Simulation summary

Within LDA on r2SCAN+rVV10 geometries, bulk body-centred tetragonal (P42/mnm) GaN (remark: not checked against measurements) is found to have a total energy with respect to the bulk wurtzite structure (space group P63mc) of 124.9 meV per cation.